Formula & Space group & System & Functional & Mean separation of the defect's nitrogen atom from 2 neighbouring gallium atoms [Å] \\
\hline
IGZO & P2/m & N_{O}–V_{O} center, row-ordered Ga/Zn, charge state -1, C1 symmetry & RPBE at r²SCAN's lattice & 1.875 \\